Compound & Case & Method & Remark & Result \\
\hline
bare α-Al2O3(0001) & F atom (bonded to C, and to Al of the surface) of intact adsorbed hexafluorobutadiene, coverage 0.73 per nm² & r2SCAN on r2SCAN+rVV10 geometries & - & ground-state q$_{Bader}$(F) -0.69 e; net Bader charge of the core-ionized fluorine atom, core-hole charge included 0.00 e; adsorbate's uptake of Bader electrons in response to core ionisation (overstates the charge transfer) 0.19 \\
bare monoclinic HfO2(-111) & F atom (in F5Mo; bonded to Mo, and to Hf of the surface; one of 2 alike) of the adsorbed product of the step MoF6 → MoF5* + F*, coverage 0.76 per nm² & r2SCAN on r2SCAN+rVV10 geometries & the product may have lower forms & ground-state q$_{Bader}$(F) -0.72 e; net Bader charge of the core-ionized fluorine atom, core-hole charge included -0.01 e; adsorbate's uptake of Bader electrons in response to core ionisation (overstates the charge transfer) 0.32; max–min spread in initial-state F 1s chemical shifts among like atoms 0.24 eV \\